DFT results

Calculations on an isolated pair of neutral Sc and As atoms (lowest electronic state found, relative to the separate atoms) with scalar-relativistic Hartree-Fock (remark: not checked against measurements) yield an interaction energy (0.6 Å apart) of 681.7 eV, an interaction energy (0.7 Å apart) of 414.5 eV, an interaction energy (0.8 Å apart) of 267.9 eV, an interaction energy (0.9 Å apart) of 176.8 eV, an interaction energy (1 Å apart) of 116.9 eV and an interaction energy (1.1 Å apart) of 76.89 eV. Calculations on the isolated neutral Cr–In diatomic system (state: lowest found, energy reference: free atoms) with scalar-relativistic Hartree-Fock (remark: not checked against measurements) yield an interaction energy (0.6 Å apart) of 1051.6 eV, an interaction energy (0.7 Å apart) of 597.0 eV, an interaction energy (0.8 Å apart) of 362.8 eV, an interaction energy (0.9 Å apart) of 233.3 eV, an interaction energy (1 Å apart) of 156.0 eV and an interaction energy (1.1 Å apart) of 106.9 eV. Calculations on the isolated neutral Al–Zn diatomic system (state: lowest found, energy reference: free atoms) with scalar-relativistic CCSD(T) (remark: not checked against measurements) yield an interaction energy (1.8 Å apart) of 2.891 eV, an interaction energy (2 Å apart) of 1.113 eV, an interaction energy (2.2 Å apart) of 0.263 eV and an interaction energy (2.4 Å apart) of -0.099 eV. Calculations on an isolated pair of neutral Ir atoms (lowest electronic state found, relative to the separate atoms) with scalar-relativistic r2SCAN (remark: not checked against measurements; lacks spin-orbit coupling, which matters here) yield an interaction energy (1.1 Å apart) of 185.9 eV, an interaction energy (1.2 Å apart) of 111.8 eV, an interaction energy (1.3 Å apart) of 66.30 eV, an interaction energy (1.4 Å apart) of 38.32 eV, an interaction energy (1.5 Å apart) of 21.14 eV and an interaction energy (1.6 Å apart) of 10.66 eV. With scalar-relativistic ωB97M-V, we obtain for the isolated neutral Cl–Ar diatomic system (state: lowest found, energy reference: free atoms) (remark: not checked against measurements) an interaction energy (1.6 Å apart) of 9.440 eV, an interaction energy (1.8 Å apart) of 4.670 eV, an interaction energy (2 Å apart) of 2.215 eV, an interaction energy (2.2 Å apart) of 1.001 eV, an interaction energy (2.4 Å apart) of 0.424 eV and an interaction energy (2.6 Å apart) of 0.158 eV. Calculations on an isolated pair of neutral S and Fe atoms (lowest electronic state found, relative to the separate atoms) with scalar-relativistic CCSD(T) (remark: not checked against measurements) yield an interaction energy (0.2 Å apart) of 7957.3 eV, an interaction energy (0.25 Å apart) of 5040.8 eV, an interaction energy (0.3 Å apart) of 3293.2 eV, an interaction energy (0.35 Å apart) of 2237.6 eV, an interaction energy (0.4 Å apart) of 1562.9 eV and an interaction energy (0.45 Å apart) of 1119.3 eV. With scalar-relativistic r2SCAN, we obtain for an isolated pair of neutral Sb and Re atoms (lowest electronic state found, relative to the separate atoms) (remark: not checked against measurements) an interaction energy (0.4 Å apart) of 8341.9 eV, an interaction energy (0.45 Å apart) of 5771.3 eV, an interaction energy (0.5 Å apart) of 4124.8 eV, an interaction energy (0.6 Å apart) of 2259.8 eV, an interaction energy (0.7 Å apart) of 1293.8 eV and an interaction energy (0.8 Å apart) of 762.5 eV. With scalar-relativistic LDA, we obtain for the isolated neutral Be–I diatomic system (state: lowest found, energy reference: free atoms) (remark: not checked against measurements) an interaction energy (0.125 Å apart) of 9665.6 eV, an interaction energy (0.15 Å apart) of 7058.9 eV, an interaction energy (0.2 Å apart) of 4164.5 eV, an interaction energy (0.25 Å apart) of 2624.8 eV, an interaction energy (0.35 Å apart) of 1201.6 eV and an interaction energy (0.4 Å apart) of 867.8 eV. With scalar-relativistic LDA, we obtain for the isolated neutral Cr–Sr diatomic system (state: lowest found, energy reference: free atoms) (remark: not checked against measurements) an interaction energy (1.2 Å apart) of 46.21 eV, an interaction energy (1.3 Å apart) of 29.23 eV, an interaction energy (1.4 Å apart) of 18.37 eV, an interaction energy (1.5 Å apart) of 11.46 eV, an interaction energy (1.6 Å apart) of 7.158 eV and an interaction energy (1.8 Å apart) of 3.039 eV. Calculations on the isolated neutral H–Pb diatomic system (state: lowest found, energy reference: free atoms) with scalar-relativistic LDA (remark: not checked against measurements) yield an interaction energy (0.07 Å apart) of 8794.2 eV, an interaction energy (0.1 Å apart) of 5001.9 eV, an interaction energy (0.125 Å apart) of 3409.9 eV, an interaction energy (0.15 Å apart) of 2428.5 eV, an interaction energy (0.2 Å apart) of 1353.5 eV and an interaction energy (0.25 Å apart) of 837.6 eV. Calculations on the isolated neutral Li–Ne diatomic system (state: lowest found, energy reference: free atoms) with scalar-relativistic ωB97M-V (remark: not checked against measurements) yield an interaction energy (0.25 Å apart) of 483.6 eV, an interaction energy (0.3 Å apart) of 326.4 eV, an interaction energy (0.35 Å apart) of 232.9 eV, an interaction energy (0.4 Å apart) of 175.1 eV, an interaction energy (0.45 Å apart) of 137.6 eV and an interaction energy (0.5 Å apart) of 111.2 eV. With scalar-relativistic LDA, we obtain for an isolated pair of neutral Al and Kr atoms (lowest electronic state found, relative to the separate atoms) (remark: not checked against measurements) an interaction energy (0.2 Å apart) of 8874.4 eV, an interaction energy (0.25 Å apart) of 5541.5 eV, an interaction energy (0.3 Å apart) of 3609.5 eV, an interaction energy (0.35 Å apart) of 2456.4 eV, an interaction energy (0.4 Å apart) of 1745.0 eV and an interaction energy (0.45 Å apart) of 1286.8 eV. Calculations on the isolated neutral Se–Ba diatomic system (state: lowest found, energy reference: free atoms) with scalar-relativistic ωB97M-V (remark: not checked against measurements) yield an interaction energy (1.3 Å apart) of 74.51 eV, an interaction energy (1.4 Å apart) of 50.83 eV, an interaction energy (1.5 Å apart) of 34.10 eV, an interaction energy (1.6 Å apart) of 22.58 eV, an interaction energy (1.8 Å apart) of 8.885 eV and an interaction energy (2 Å apart) of 1.873 eV. With scalar-relativistic r2SCAN, we obtain for the isolated neutral Zn–In diatomic system (state: lowest found, energy reference: free atoms) (remark: not checked against measurements) an interaction energy (0.7 Å apart) of 679.4 eV, an interaction energy (0.8 Å apart) of 418.4 eV, an interaction energy (0.9 Å apart) of 265.0 eV, an interaction energy (1 Å apart) of 168.2 eV, an interaction energy (1.1 Å apart) of 105.2 eV and an interaction energy (1.2 Å apart) of 66.41 eV. With scalar-relativistic r2SCAN, we obtain for an isolated pair of neutral O and Fe atoms (lowest electronic state found, relative to the separate atoms) (remark: not checked against measurements) an interaction energy (0.125 Å apart) of 10137.1 eV, an interaction energy (0.15 Å apart) of 7349.1 eV, an interaction energy (0.2 Å apart) of 4178.6 eV, an interaction energy (0.25 Å apart) of 2579.5 eV, an interaction energy (0.3 Å apart) of 1707.2 eV and an interaction energy (0.35 Å apart) of 1189.8 eV. Calculations on the isolated neutral Zr–Pb diatomic system (state: lowest found, energy reference: free atoms) with scalar-relativistic Hartree-Fock (remark: not checked against measurements; lacks spin-orbit coupling, which matters here) yield an interaction energy (1.1 Å apart) of 193.5 eV, an interaction energy (1.2 Å apart) of 130.6 eV, an interaction energy (1.3 Å apart) of 89.65 eV, an interaction energy (1.4 Å apart) of 62.25 eV, an interaction energy (1.5 Å apart) of 43.30 eV and an interaction energy (1.6 Å apart) of 30.05 eV.